DFT results

- bare AlN(10-10), C atom (in C5H16NSi2; bonded to 3 H and Si; one of 5 alike) of reacted SiMe3(NHSiMe3) (split into C5H16NSi2 (on Al and N) and CH3 (on Al)), coverage 0.59 per nm²: PBEsol ΔSCF on r2SCAN+rVV10 geometries (remark: not checked against measurements; other products may be lower) core-level C 1s binding-energy shift (relative to C bonded to 3 H and Si in gaseous SiMe3(NHSiMe3)) -0.46 eV
- hydroxylated monoclinic HfO2(-111), with 2.3 terminal OH and 2.3 bridging OH per nm², C atom (in C6H14O2Ti; bonded to 3 H and C; 3.6 Å above the adsorbate-free surface's top heavy atom; one of 2 alike) of the adsorbed product of the step O-H* + O-Ti(OiPr)3* → (O)2Ti(OiPr)2* + iPrOH (earlier: Ti(OiPr)4 binds at O-H and loses OiPr as iPrOH), coverage 0.76 per nm²: r2SCAN ΔSCF on r2SCAN+rVV10 geometries (remark: not checked against measurements; the product may have lower forms) core-level C 1s binding-energy shift (relative to C bonded to 3 H and C in gaseous Ti(OiPr)4) -0.15 eV, initial-state part of the C 1s shift (relative to C bonded to 3 H and C in gaseous Ti(OiPr)4) 0.54 eV, final-state (screening) part of the C 1s shift (relative to C bonded to 3 H and C in gaseous Ti(OiPr)4) -0.69 eV
- α-quartz SiO$_{2}$(10$\bar{1}$0) bearing 7.6 vicinal Si-OH per nm², C atom (bonded to 3 H and In; one of 3 alike) of intact adsorbed InMe3, surface coverage 0.76 nm⁻²: PBEsol ΔSCF on r2SCAN+rVV10 geometries (remark: not checked against measurements) core-level C 1s binding-energy shift (relative to C bonded to 3 H and In in gaseous InMe3) -0.45 eV
- bare β-Si3N4(0001), C atom (in C2H5; bonded to 2 H and C, and to Si of the surface; one of 2 alike) of reacted GaEt3 (split into C2H5Ga (on N) and 2 × C2H5 (on Si)), coverage 0.67 per nm²: r2SCAN ΔSCF on r2SCAN+rVV10 geometries (remark: not checked against measurements; the surface is metastable, as it has a lower form; other products may be lower) core-level C 1s binding-energy shift (relative to C bonded to 2 H, C and Ga in gaseous GaEt3) -0.36 eV, initial-state part of the C 1s shift (relative to C bonded to 2 H, C and Ga in gaseous GaEt3) 0.66 eV, final-state (screening) part of the C 1s shift (relative to C bonded to 2 H, C and Ga in gaseous GaEt3) -1.02 eV